Simulation summary

With DFT-PBEsol, we obtain for ordered Al₀.₄Ga₀.₆P (space group I4̄m2) a hole effective mass (harmonic mean over directions) of 0.249 m0.